W3CoB4 in Pmm2, No. 25 / r²SCAN / ΔEf: -0.32 eV atom⁻¹